Computed values

At the LAK on r²SCAN geometries level, an O atom (bonded to 2 Ga and 1 Zn; 2.98 Å from the defect) at an O vacancy (charge +2; the missing O was bonded to 1 In and 3 Zn; nearest metals Zn at 2.1 Å, In at 2.2 Å, Zn at 2.7 Å, Zn at 2.8 Å and Ga at 3.3 Å) in low-density amorphous InGaZnO4 (5.53 g/cm³) (remark: such values missed their lab check; a learned potential made the glass; the sign means little, as η is near 1) shows a ¹⁷O quadrupole coupling C_Q (eQV_zz/h) of 3.48 MHz. According to LAK on r²SCAN geometries, an O atom (bonded to 3 Ga; 3.49 Å from the defect) at interstitial H (charge +1; as a hydroxyl; nearest metals Ga at 2.2 Å, Ga at 2.3 Å, Ga at 2.6 Å, Ga at 2.9 Å and Ga at 2.9 Å) in amorphous Ga2O3 (remark: such values missed their lab check; a learned potential made the glass; includes a lasting rearrangement of the glass) has a ¹⁷O quadrupole coupling C_Q (eQV_zz/h) of 4.43 MHz. According to r2SCAN, an O atom (bonded to 3 In at 2.05 to 2.18 Å) in amorphous multicomponent oxide with In, Ga and Zn cations in a mole ratio of 3:1:2 (defect-free, quenched sample 3) (remark: such values missed their lab check; a learned potential made the glass) has a ¹⁷O quadrupole coupling C_Q (eQV_zz/h) of -1.76 MHz and a quadrupole asymmetry parameter η of 0.72. At the r2SCAN level, an O atom (bonded to 4 In; 3.34 Å from the defect) at an O vacancy (charge 0; the missing O was bonded to 4 In; nearest metals In at 1.9 Å, In at 2.0 Å, In at 2.6 Å, In at 2.6 Å and In at 3.6 Å) in amorphous multicomponent oxide with In, Ga and Zn cations in a mole ratio of 3:1:1 (remark: such values missed their lab check; a learned potential made the glass) shows a ¹⁷O quadrupole coupling C_Q (eQV_zz/h) of 2.72 MHz and a quadrupole asymmetry parameter η of 0.47. According to LAK on r²SCAN geometries, an O atom (bonded to 3 Ga at 1.88 to 1.96 Å) in amorphous In-Ga oxide (In:Ga = 1:5) (defect-free, quenched sample 1) (remark: such values missed their lab check; a learned potential made the glass) has a ¹⁷O quadrupole coupling C_Q (eQV_zz/h) of -2.77 MHz. According to LAK on r²SCAN geometries, an O atom (bonded to 2 In, 1 Ga and 1 Zn at 1.88 to 2.37 Å) in amorphous In-Ga-Zn oxide (In:Ga:Zn = 4:2:3) (defect-free, quenched sample 3) (remark: such values missed their lab check; a learned potential made the glass) has a ¹⁷O quadrupole coupling C_Q (eQV_zz/h) of -1.97 MHz. According to LAK on r²SCAN geometries, an O atom (bonded to 4 In at 2.14 to 2.38 Å) in amorphous multicomponent oxide with In, Ga and Zn cations in a mole ratio of 2:2:1 (defect-free, quenched sample 4) (remark: such values missed their lab check; a learned potential made the glass) has a ¹⁷O quadrupole coupling C_Q (eQV_zz/h) of 1.54 MHz. According to LAK on r²SCAN geometries, an O atom (bonded to 2 In and 1 Ga at 1.85 to 2.12 Å) in amorphous In-Ga oxide (In:Ga = 2:1) (defect-free, quenched sample 1) (remark: such values missed their lab check; a learned potential made the glass) has a ¹⁷O quadrupole coupling C_Q (eQV_zz/h) of 4.67 MHz.